LDA (VWN) predicts that Mo3GeSi2 in P4/mmm (on the lattice of Ru3GeSi2) has an average DOS within approximately ±0.2 eV of the Fermi level of 0.941 states/eV per atom. HSE06 gives ScZrN in P-6m2 an average DOS within approximately ±0.2 eV of the Fermi level of 0.219 states/eV per atom, an arithmetic mean of the Voigt and Reuss shear moduli of 75.61 GPa, an E_Hill of 189.8 GPa, a C11 of 306.6 GPa, a C12 of 82.24 GPa and a C13 of 41.03 GPa.